DFT results

Task: estimate the HSE06 result for near-interfacial V_In defect with one H atom added, a-HfO2 on a-In2O3 (3.0 Å into the amorphous In2O3 from interface 1) (remark: one site in one model; this method missed its lab check).
Answer: isotropic O-17 hyperfine coupling constant of the atom with the largest spin density, charge state 0 -23.3 MHz

Q: What does HSE06 give for a Ga vacancy with added H near the interface of amorphous SiO2 on amorphous InGaZnO4 (2.6 Å into the amorphous InGaZnO4 from interface 1) (remark: one site in one model; this method missed its lab check)?
A: The isotropic O-17 hyperfine coupling constant of the atom with the largest spin density, charge state +1 is -53.1 MHz.

Q: What does HSE06 give for interstitial O near the interface of amorphous HfO2 on amorphous In3GaZn2O8 (5.8 Å into the amorphous In3GaZn2O8 from interface 2, bonded to 1 O at charge +2, bonded to 1 Ga + 2 In + 1 Zn at charge -2) (remark: one site in one model; the defect moves or rebonds away from this site; this method missed its lab check)?
A: The isotropic O-17 hyperfine coupling constant of the atom with the largest spin density, charge state +2 is -43.1 MHz.

Task: estimate the HSE06 result for Al on Ga's site with added F near the interface of amorphous Al2O3 on amorphous InGaZnO4 (0.4 Å into the amorphous InGaZnO4 from interface 1) (remark: one site in one model; this method missed its lab check).
Answer: isotropic O-17 hyperfine coupling constant of the atom with the largest spin density, charge state +2 -49.4 MHz